Calculated properties

Within PBEsol, Gd$_2$ZrO$_5$(001) [Cmcm] (thickness t = 16.3 Å) is found to have a surface energy of 1.24 J/m2.